r2SCAN + Boltzmann transport run on MoB in I41/amd (remark: this method missed its lab check) finished: phonon-limited electrical resistivity along a at 373 K = 16.2 uOhm cm, phonon-limited electrical resistivity along c at 373 K = 22.1 uOhm cm, average electrical resistivity over crystal directions at 373 K, phonon scattering only = 17.8 uOhm cm
r2SCAN run on cubic O3Y2, aluminum substituting for yttrium adjacent to silicon substituting for yttrium, charge +1, C1 symmetry, local vibrational mode: the 4th highest of 5, mainly a stretch of O-Si (remark: its lab check passed, but had no case like this) finished: harmonic wavenumber = 738 1/cm, harmonic wavenumber for ²⁸Si → ³⁰Si isotopic substitution at the Si atom of the defect = 732 1/cm, harmonic wavenumber after ¹⁶O → ¹⁸O isotopic substitution of one oxygen atom 1.69 Å from the defect's silicon = 717 1/cm
r2SCAN+rVV10 run on bare Ru(0001), band of the bend of CH bonded to two C, Pt and Ru (mixed with the C-C stretch of CH bonded to two C, Pt and Ru; C-C stretch of CH2 bonded to C and Ru; the 4th highest in wavenumber of 8 such; one mode per cell) at the reacting site after the step Pt(MeCp)Me3 → C9H15Pt* + H* (Pt(MeCp)Me3 dissociates at a C-H bond of the ring's methyl), 1.0 nm² cell (remark: the product may have lower forms) finished: weight of the assigned motion in the band = 42 %
HSE06 run on substitutional H on an O site in amorphous gallium tin oxide (Ga/Sn = 1/1), 6 electron-trapping sites sampled, Fermi level at the CBM (remark: a learned potential made the glass; not checked against measurements) finished: fraction of sites with thermodynamically stable charge state +1 = 100 %
r2SCAN+rVV10 run on amorphous TiSi2O6, one N2 molecule, at one cell's lowest site, centred 3.01 Å from the nearest atom of the undisturbed glass, closest contact N to O 2.95 Å, at rest (remark: a learned potential made the glass) finished: QTAIM charge of the molecule = -0.01 e, molecular bond length = 1.113 Å, largest single-atom displacement of the glass network = 0.07 Å, ΔE_strain of the amorphous host = 0.01 eV
rev-vdW-DF2//r2SCAN+rVV10 run on bulk solid phase of GaF3 in R-3c, etch reaction GaF3(s) + 2 CF3COOH(g) → GaF(CF3COO)2(g) + 2 HF(g) (remark: only r2SCAN+rVV10 has a lab check's verdict) finished: energy of the overall reaction per atom removed = 1.91 eV
PBEsol on HSE06 geometries run on hexagonal La2O3 in P-3m1, Zr on La's site next to a vacancy of O, charge 0, spin 1/2, on the O site with 4 La at a mean 2.39 Å, about Cs symmetry, nucleus: La with 7 O at 2.37 to 2.77 Å, 5.04 Å from the atom with the most spin (remark: hardly checked against measurements for such a metal; this charge is never the stable one; the orbital term is left out, and may be large; the isotropic part lacks core polarization) finished: A_iso(¹³⁹La) = -3.09 MHz, lanthanum-139 axial hyperfine parameter b (with A∥ = a + 2b) = 2.31 MHz
ωB97X-D3(BJ) run on intermediate species in the gas-phase formation of Ti(GeH2I)I3 from TiI4 and GeH2 via insertion, singlet, with both the reactant and the product bonds finished: Ti-I bond length (bond that breaks during the reaction) = 2.69 Å, Mayer bond order of the Ti–I bond broken in the reaction = 0.84, r_Ti–Ge (bond formed during the reaction) = 2.44 Å, Mayer bond order (MBO) of the Ti–Ge bond created during the reaction = 0.82, r_Ge–I (bond formed during the reaction) = 2.75 Å, Mayer bond order (MBO) of the Ge–I bond created during the reaction = 0.48
rev-vdW-DF2 run on bare molybdenum (110) substrate, band of the antisymmetric C-H stretch of CH3 bonded to Mo and Si (2 modes per cell) at the reacting site before the step Cl* + SiMe3* → SiMe3Cl (earlier: SiMe3Cl dissociates at its bond to Cl), computational cell 1.1 nm² in area finished: average length of the bonds undergoing the stretching vibration = 1.103 Å
scalar-relativistic CCSD(T) run on two-atom system of uncharged Lu and Re in free space, spin-polarized (unrestricted), lowest state found (remark: unlike r2SCAN's) finished: number of excess majority-spin electrons at a distance of 0.4 Å = 0.00
rev-vdW-DF2 run on CH3CH2C* on Si-terminated Mo5Si3(110) finished: nearest surface Si distance from adsorbate C = 1.99 Å, nearest surface Mo distance from adsorbate C = 2.09 Å, max. C-C bond length (adsorbate) = 1.53 Å, r_max(C–H), adsorbate-internal bonds = 1.11 Å
HSE06 run on HfO4Zr in Pc, gallium substituting for hafnium adjacent to gallium substituting for hafnium, polar orthorhombic phase, Hf and Zr in alternate (001) planes, charge -1, spin 1/2, about C1 symmetry, nucleus: Ga with 6 O at 1.90 to 2.16 Å, part of the defect, 1.9 Å from the atom with the most spin (remark: this charge is never the stable one) finished: ⁶⁹Ga quadrupole coupling constant = -19.0 MHz, η_EFG = 0.70, Voronoi spin population of the atom = -0.011 electrons, s-projected spin magnetization within the atom's PAW sphere = -0.007 electrons, net p-electron spin within the atom's projector augmented-wave sphere = -0.008 electrons, d-orbital spin population in the atom's PAW sphere = 0.001 electrons
rev-vdW-DF2 run on hydroxylated α-Al2O3(0001), with 15.3 bridging OH per nm², band of the antisymmetric Mo-O stretch of O bonded to two Al and Mo (mixed with the skeletal bend at Al bonded to six O; 2 modes per cell) at the reacting site after the step O-H* + (O)2MoF4* → (O)3MoF3* + HF (earlier: MoF6 binds at O-H and loses F as HF, then the grafted group loses F as HF to another O-H), 1.4 nm² cell (remark: the product may have lower forms) finished: average length of the bonds undergoing the stretching vibration = 1.846 Å
r2SCAN+rVV10 run on Re_6 on clean W-terminated WC(0001), lowest in energy among the heaped or upright isomers finished: shortest intracluster Re–Re distance = 2.40 Å, shortest bond length to surface W = 2.49 Å, q_B(cluster) = -1.50 e, m_s of the cluster (Hirshfeld, net) = 0.9 μB, E_adh (vs. isolated cluster at its as-adsorbed geometry, positive if bound) = 20.46 eV
DLPNO-CCSD(T)/CBS//B3LYP-D4 plus ωB97M-V/SMD solvation run on aqueous reaction of HCl with ZrF3-NH2 (a model cluster for the oxidised surface of zirconium nitride) that breaks the Zr–N bond, 1 M pre-complexed etchant, +3 explicit H2O, new metal-ligand bond forms first (remark: this method missed its lab check; includes the metal's uptake of water; the metal may hold too few waters) finished: Gibbs energy change ΔG for forming the prereaction complex from the separated reactants at 25 °C = -175.3 kJ mol⁻¹, first transition-state free energy referenced to the reactants at infinite separation (zirconium–chlorine bond formation, 25 °C) = -146.4 kJ mol⁻¹, ΔG(separated reactants → intermediate) at 25 °C, with the bond still intact and a new ligand other than water on the metal = -177.0 kJ mol⁻¹, G_rel of transition state 2 (H transfer and Zr–N bond rupture, 25 °C, zero at the isolated reactants) = -133.5 kJ mol⁻¹, Gibbs free energy of the product complex relative to the separated reactants at 25 °C = -188.9 kJ mol⁻¹
r2SCAN-D4/SMD//B3LYP-D4 run on aqueous cleavage of the Si-O bond of Si(C(CH3)3)(OH)2-OSiH3 (a cluster model of a low-k film or a silane's monolayer) by acid hydrolysis with H3O⁺, microsolvated by 3 extra waters, 1 mol/L etchant, associative route (remark: this method missed its lab check; probably too high, as the hydronium must stay beside the bond) finished: ΔG‡ at 25 °C (maximum rise in G from the reactants or any prior minimum) = 102.9 kJ mol⁻¹, log10 of the pseudo-first-order Eyring rate constant per bond in s⁻¹ at 25 °C and 1 mol/L etchant = -5.2
r2SCAN run on Bi at the Mo(110)/Ru(0001) coincidence interface, ground-state site, 1 solute atom / 1.05 nm², 15:16 surface-cell match, in-plane rotation 24.7°, strain in Ru 3% and 0.9% (remark: an idealized interface, with no sites tried inside the Ru) finished: d_min(Bi-Ru) at the Bi solute = 2.57 Å, d_min(Bi-Mo) at the Bi solute = 2.78 Å, Bader charge of solute Bi = -0.18 e, Voronoi atomic volume of segregated Bi = 17.6 Å^3
binary-encounter-Bethe (BEB) theory on G0W0 levels//ωB97X-D3(BJ) run on gaseous BrF2, name: bromine difluoride (remark: not checked against measurements) finished: electron collisional ionisation rate coefficient in a Maxwellian plasma with kT_e = 2 eV = 4.3e-17 m³/s, electron collisional ionisation rate coefficient in a Maxwellian plasma with kT_e = 3 eV = 5.2e-16 m³/s, electron collisional ionisation rate coefficient in a Maxwellian plasma with kT_e = 5 eV = 4.7e-15 m³/s, electron collisional ionisation rate coefficient in a Maxwellian plasma with kT_e = 10 eV = 3.1e-14 m³/s
LAK ΔSCF on r2SCAN geometries run on amorphous InGaZnO_x (In/Ga/Zn molar ratio 1/4/1), Ga atom (neighbours O at 1.86, 1.87 and 1.88 Å; H at 1.58 Å; nearest metal Ga at 3.03 Å; 1.58 Å from the defect) at an O vacancy holding one H (charge -1; as H on metal; the missing O was bonded to 1 In and 2 Ga; nearest metals Ga at 1.8 Å, Ga at 2.0 Å, In at 2.5 Å, Zn at 3.3 Å and Ga at 3.4 Å) (remark: not checked against measurements; a learned potential made the glass; it may ionize in a larger cell; metals trap two of the electrons, and in HSE06 such forms are almost never as stable as charge +1; without the cell's charged background, about 0.2 eV higher per unit of positive charge) finished: core-electron binding energy shift ΔCEBE of Ga 2p from the Ga mean in the defect-free film = 0.14 eV
RPBE//r2SCAN+rVV10 run on β-Si3N4(0001) with 6.0 NH2 and 6.0 NH per nm², etch step (*N)2(*NH)Si(NH2) + HCl(g) + H2O(g) → (*N)2(*NH)SiCl + H2O(g) + NH3(g) (HCl replacing NH2, with H2O as the proton's relay), 1.50 nm² cell (remark: r2SCAN+rVV10 missed its lab check on barriers; a higher saddle may lie on the way; the saddle covers only a later part of the step) finished: E_a from the adsorbed state = 2.00 eV, TS energy relative to separated reactants = 1.02 eV
r2SCAN run on YAG (Y3Al5O12) in Ia-3d, Cr on Y's site finished: Cr local moment for q = 0 (PAW sphere) = 2.70 μB, Cr local moment for q = -1 (PAW sphere) = 3.43 μB
HSE06 run on tetragonal O4SiZr in I4_1/amd, oxygen divacancy, charge -3, spin 1/2, about C1 symmetry, nucleus: O with 1 Si at 1.70 Å and 2 Zr at 2.10 to 2.20 Å, 3.8 Å from the atom with the most spin finished: ¹⁷O principal hyperfine coupling constant (smallest in magnitude) = -12.0 MHz, ¹⁷O principal hyperfine coupling constant (middle by magnitude) = -12.2 MHz, ¹⁷O principal hyperfine coupling constant (largest in magnitude) = -17.4 MHz, core spin-polarisation contribution to A_iso(¹⁷O) = 0.98 MHz
r2SCAN run on trigonal CW2 in P-31m, vacancy-mediated rhenium diffusion, substitutional on the W site, paired with V_W (remark: not checked against measurements; activation energies built on it missed their lab check) finished: activation energy for migration in the [001] direction = 2.77 eV, upper bound on the 3D migration barrier = 3.16 eV, maximum saddle-point energy of the dopant-moving jumps, with the lowest dopant–vacancy pair as zero = 2.76 eV
HSE06 on r2SCAN geometries run on Sb interstitial in a-Si3N4, q = +2, midgap Fermi level, mean over the most stable site in each supercell (remark: not checked against measurements; a learned potential made the glass; the guest binds to a flaw of the glass in some cells) finished: E_sol vs. isolated Sb atom = 1.30 eV